Computed values

When TlCuAlF6 (space group C2) is calculated with r²SCAN, the computed energy band gap is 1.13 eV.